Calculated properties

| compound | symmetry | case | theory | PBE-optimized volume [Å³ per atom] | formation energy (DFT-PBE) [eV atom⁻¹] | measured |
|---|---|---|---|---|---|---|
| NaCl-type ThC | - | compare: elements | PBE | 19.12 | -0.276 | formation enthalpy -125.6 kJ/mol (298 K) |
| NbBe2B2 | I4/mmm | compare: mixture | PBE | 8.69 | -0.438 | - |
| LuMg2Ga2 | I4/mmm | compare: mixture | PBE | 21.04 | -0.295 | - |
| anti-CdI2-type Ti<sub>2</sub>O | - | compare: structure | PBE | 12.31 | -1.800 | - |
| 211 MAX phase Zr<sub>2</sub>AlC | - | compare: mixture | PBE | 17.43 | -0.675 | - |
| ThC<sub>4</sub> | C2/m, monoclinic | compare: mixture | PBE | 12.20 | -0.066 | - |